First-principles data

Q: What does PBEsol on r2SCAN geometries give for V substituted at the Mo position in non-crystalline MoN (average over sites) (remark: not checked against measurements; a learned potential made the glass; sites were chosen for an easy hop of the host's atom)?
A: The barrier to hop into a neighbouring Mo vacancy is 1.10 eV.